Simulation summary

Q: What does RPBE on r2SCAN geometries give for Mn migration by the vacancy mechanism in Pd2Si [P-62m] (on Pd's site, paired with a vacancy of Pd, rich limits set by the pure elements or spontaneous vacancies, ignoring other compounds) (remark: the same calculation in r2SCAN missed its lab check; diffusion in real samples may be far faster)?
A: The activation energy of diffusion with equilibrium vacancies (Pd-rich) is 2.41 eV and the activation energy of diffusion with equilibrium vacancies (Si-rich) is 1.42 eV.